First-principles data

r2SCAN on HSE06 geometries gives Si on As's site next to a vacancy of Ga in zinc-blende GaAs (F-43m) (charge -1, spin 1/2, about Cs symmetry) (remark: this charge is never the stable one) a total arsenic spin population of 0.85 electrons, a total gallium spin population of 0.15 electrons and a total silicon spin population of 0.00 electrons.